{"formula": "ZrF4 in amorphous form", "case": "reaction Zr* + 4 F* + 4 SiBr4(g) → Zr vacancy + ZrBr4(g) + 4 SiFBr3(g) at a top Zr atom (originally bonded to 6 F), A = 1.39 nm² per surface cell", "xc": "ωB97M-V//r²SCAN+rVV10", "remark": "r2SCAN+rVV10 missed its lab check on which materials etch; one site of one small amorphous model", "overall ΔE per removed atom [eV]": 1.68}
{"formula": "CdF2(111)", "case": "reaction Cd* + 2 F* + 2 H(Me2amd)(g) → Cd vacancy + Cd(Me2amd)2(g) + 2 HF(g) (Me2amd = N,N'-dimethylacetamidinate) at a top Cd atom (originally bonded to 7 F), 1.50 nm² cell", "xc": "HSE06-D3(BJ)//r²SCAN+rVV10", "remark": "r2SCAN+rVV10 missed its lab check on which materials etch", "overall ΔE per removed atom [eV]": 4.00}
{"formula": "fluorinated m-ZrO2(-111) with 18.0 F/nm²", "case": "reaction Zr* + 4 F* + 2 SiH4(g) → Zr vacancy + ZrH2F2(g) + 2 SiH3F(g) at a top Zr atom (originally bonded to 6 F; already out on the surface, 6.4 Å from its lattice site), on a reconstructed surface, cell area 1.33 nm²", "xc": "rev-vdW-DF2//r²SCAN+rVV10", "remark": "r2SCAN+rVV10 missed its lab check on which materials etch; the surface has many rebuilt forms, and lower ones may exist; the surface is metastable, as it has a lower form", "overall ΔE per removed atom [eV]": 4.36}
{"formula": "HfF4(s)", "sg": "C2/c", "case": "etch reaction HfF4(s) + 2 CH3CN(g) → HfF4(CH3CN)2(g)", "xc": "r²SCAN+rVV10", "overall ΔE per removed atom [eV]": 1.33}
{"formula": "(110) surface of ZnF2", "case": "reaction Zn* + 2 F* + 2 THF(g) → Zn vacancy + ZnF2(THF)2(g) at a top Zn atom (originally bonded to 5 F), A = 1.65 nm² per surface cell", "xc": "HSE06-D3(BJ)//r²SCAN+rVV10", "remark": "not checked against measurements", "overall ΔE per removed atom [eV]": 2.08}
{"formula": "(10-10) surface of LaCl3", "case": "reaction La* + 3 Cl* + 3 CH3SH(g) → La vacancy + La(SCH3)3(g) + 3 HCl(g) at a top La atom (originally bonded to 8 Cl), A = 1.96 nm² per surface cell", "xc": "HSE06-D3(BJ)//r²SCAN+rVV10", "remark": "r2SCAN+rVV10 missed its lab check on which materials etch", "overall ΔE per removed atom [eV]": 7.58}